Compound & Case & Method & Remark & Initial-state O 1s binding energy relative to the average for oxygen in the defect-free film [eV] & Initial-state O 1s core-level binding energy shift relative to the same atom in the defect-free structure [eV] \\
\hline
a-InGaZnO$_4$ model prepared by cooling at 3 K/ps & O atom (bonded to 1 In, 1 Ga and 1 Zn; 3.18 Å from the defect) at an O vacancy holding two H (charge +2; as one H on metal and a hydroxyl; the missing O was bonded to 3 In and 1 Zn; nearest metals In at 2.1 Å, In at 2.1 Å, In at 2.6 Å, Zn at 2.7 Å and Ga at 3.2 Å) & r²SCAN & not checked against measurements; a learned potential made the glass; without the cell's charged background, about 0.2 eV higher per unit of positive charge; with the core hole its sign may differ & -0.15 & 0.00 \\